Computed values

Crystal & Space group & Theory & Result \\
\hline
trigonal RbPrCr2O8 & P-3m1 & r²SCAN shifted to the HSE06 gap & refractive index at 589 nm (across c) 1.92; refractive index at 589 nm (along c) 1.95 \\
monoclinic EuSnI4 & P2/m & r²SCAN+rVV10 & volume 42.1 Å³ per atom \\
CsLi3Sr4Cl12 & Im-3 & hybrid DFT (HSE06) & calculated least direct gap 6.72 eV; calculated band gap with spin-orbit coupling 6.59 eV \\
antiperovskite Ca3SbN & - & r²SCAN+SOC & valence split off energy 0.29 eV; valence spin splitting 0.00 meV; valence spin splitting coefficient α 0.00 eV Å; conduction spin splitting 0.00 meV; conduction spin splitting coefficient α 0.00 eV Å \\
Sr2Pd4Sb3 & Cmce & DFT (r2SCAN) & states at the Fermi level 0.34 per eV per atom \\
rhombohedral BaPdAuZn & R3m & DFT (r2SCAN) & plasma frequency 4.24 eV; rms Fermi velocity 7.48 ×10⁵ m/s; resistivity times mean free path 21.7 ×10⁻¹⁶ Ω m²; lowest plasma frequency 2.35 eV; highest plasma frequency 4.93 eV; resistivity times mean free path along best axis 17.1 ×10⁻¹⁶ Ω m² \\
orthorhombic VRh2Ir & Ama2 & DFT (r2SCAN) & colour CIELAB (L*) 88; colour CIELAB (a*) -1; colour CIELAB (b*) -1; colour CIELAB (C*) 1 \\
cubic HfRuIrGa & F-43m & DFT (r2SCAN) & sunlight absorbed by an opaque piece 49 %; daylight through a 10 nm film 19 %; mean interband ε2 from 800 to 2500 nm 18 \\
hexagonal LuPdIn & P-62m & DFT (r2SCAN) & volume 20.7 Å³ per atom \\
rhombohedral Sr4Rh9Ga5 & R-3m & DFT (r2SCAN) & interband ε2 (3 eV) 7.1; interband ε2 (5 eV) 5.4 \\
monoclinic Cs2Li2NpTe4 & C2/m & hybrid DFT (HSE06) & calculated band gap 1.41 eV \\
orthorhombic BaSm2NiO5 & Immm & DFT (r2SCAN) & mean field temperature without 4f moments 260 K; Curie Weiss temperature without 4f moments -245 K; magnon bandwidth 73 meV; fastest magnon speed 42 km/s \\
Fr2VCl6 & I4/mmm & r²SCAN+U+rVV10 & calculated band gap 1.03 eV \\
triclinic KAg2CuCl6 & P1 & r²SCAN+rVV10 & magnetisation 0.045 T; spin polarisation at Fermi level 7 % \\
trigonal C7H10Cl3NO4 & P31 & r²SCAN+rVV10 & energy above hull 226 meV/atom; cohesive energy 4.39 eV/atom; density 1.74 g/cm³ \\
tetragonal Zr4NS & I41md & DFT (r2SCAN) & interband ε2 (0.5 eV) 41; interband ε2 (0.75 eV) 29; interband ε2 (1 eV) 26; interband ε2 (1.25 eV) 22; interband ε2 (1.5 eV) 20; interband ε2 (2 eV) 20 \\
orthorhombic Sr3Ga3Si2 & Cmcm & DFT (r2SCAN) & electrons per atom (filled shells, Ga 4s) 1.2; band centre from the Fermi level (filled shells, Ga 4s) -6.86 eV; electrons per atom (filled shells, Ga 4p) 2.6; band centre from the Fermi level (filled shells, Ga 4p) -2.73 eV; electrons per atom (filled shells, Si 3p) 3.4; band centre from the Fermi level (filled shells, Si 3p) -2.81 eV \\
tetragonal V3CrCo12 & P4/mmm & DFT (r2SCAN) & mean Bader basin volume (V) 9.0 Å³; mean Bader basin volume (Cr) 9.6 Å³; mean Bader basin volume (Co) 11.4 Å³ \\
cubic magnesium iron hydride & Fm-3m & DFT (r2SCAN) & electron density of states mass 2.2 m_e; effective density of conduction states at 300 K 8.2e+19 per cm³; distance to the next conduction band 1.87 eV; hole mass 6.8 m_e; hole density of states mass 33 m_e; effective density of valence states at 300 K 4.7e+21 per cm³ \\
orthorhombic Hf3Nb2In3 & Immm & DFT (r2SCAN) & states at the Fermi level 0.70 per eV per atom \\
monoclinic scandium vanadate & C2/m & DFT (r2SCAN) & mean Bader charge (Sc) 2.12 e; mean Bader charge (V) 2.34 e; mean Bader charge (O) -1.12 e \\
monoclinic Pd5Pt & C2/m & DFT (r2SCAN) & log moment slope with log volume 1.63; hydrostatic bulk modulus 195 GPa \\
BiSnSbO6 & P312 & r²SCAN shifted to the HSE06 gap+SOC & onset of direct absorption at 1 per μm 3.36 eV; calculated onset above band gap 0.30 eV; onset of direct absorption at 10 per μm 3.83 eV; direct absorption at 589 nm 0.00 per μm; efficiency of an ideal solar cell 0.5 μm thick by direct absorption 1.8 % \\
triclinic C6H6N2O3 & P-1 & r²SCAN+rVV10 & gap slope with pressure -103 meV/GPa; calculated gap slope with log volume 1.56 eV; calculated least direct gap slope with log volume 1.28 eV; hydrostatic bulk modulus 15.1 GPa \\
WMoTe2Se2 & P3m1 & r²SCAN+rVV10 & energy above hull 53 meV/atom; cohesive energy 4.54 eV/atom; density 8.33 g/cm³; formation energy with spin-orbit coupling -0.390 eV/atom \\
monoclinic C10H8Cl2Fe & C2/c & r²SCAN+rVV10 shifted to the HSE06 gap & refractive index at 589 nm (at 19° from c) 1.74; refractive index at 589 nm (along b) 1.85; refractive index at 589 nm (at 39° from a) 1.90 \\
orthorhombic Mg3Rh13 & Amm2 & DFT (r2SCAN) & nearest neighbours (Rh–Rh) 2.62 Å; nearest neighbours (Mg–Rh) 2.64 Å \\
monoclinic Ag2Cu4F9 & C2/c & DFT (r2SCAN) & formation energy -1.52 eV per atom \\
monoclinic Pb2RhF7 & P21/c & DFT (r2SCAN) & mean Bader charge (Pb) 1.65 e; mean Bader charge (Rh) 1.65 e; mean Bader charge (F) -0.71 e \\
cubic SrNi3Rh4O12 & Im-3 & r²SCAN+U & interband ε2 (3 eV) 7.6; interband ε2 (5 eV) 5.7 \\
monoclinic KTl2RuBr8 & P2/m & r²SCAN+rVV10 & wavelength (dip in reflectance) 430 nm; reflectance (dip in reflectance) 13 % \\
rhombohedral Zn4InAs3 & R-3m & DFT (r2SCAN) & mean Bader charge (Zn) 0.56 e; mean Bader charge (In) 0.57 e; mean Bader charge (As) -0.94 e \\